First-principles data

Q: What does DFT-PBEsol give for SnSi<sub>2</sub>O<sub>6</sub> in C2, No. 5 (-1.5% [100] uniaxial strain)?
A: The cell volume per atom is 14.0 Å³ per atom.

Task: estimate the DFT-PBEsol result for ordered Na<sub>0.5</sub>Li<sub>0.5</sub>BF<sub>4</sub> in Amm2, No. 38.
Answer: cell volume per atom 11.4 Å³ per atom

Q: What does PBE0@PBE give for barium metasilicate in Amm2, No. 38 (ε<sub>biax</sub> = -1% in the (001) plane)?
A: The calculated bandgap energy is 5.90 eV.

Task: estimate the DFT-PBEsol result for MnCoPtPd in Pmmm, No. 47 (cell parameters taken from MnCoPtNi).
Answer: mean nearest-neighbour distance 2.543 Å and mean bond length between the Pd site and its 12 nearest neighbours 2.560 Å

Q: What does DFT (LDA) give for Os<sub>2</sub>P<sub>2</sub>NCl in Pc, No. 7?
A: The shortest Cl nearest-neighbour distance is 2.257 Å and the longest Cl bond length in the first coordination shell is 2.363 Å.

Task: estimate the DFT-PBEsol result for Au<sub>2</sub>CuSn<sub>3</sub> in P-3m1, No. 164.
Answer: DOS within ~0.4 eV of E<sub>F</sub> 0.363 states/eV per atom

Task: estimate the PET-OMAD-S (machine-learned potential) result for Hf<sub>2</sub>N<sub>2</sub>S in P6<sub>3</sub>/mmc, No. 194.
Answer: cell volume per atom 13.9 Å³ per atom

Q: What does DFT-PBE give for rocksalt strontium telluride (remark: without LO-TO splitting)?
A: The highest-frequency Γ mode without LO–TO splitting is 111 cm-1.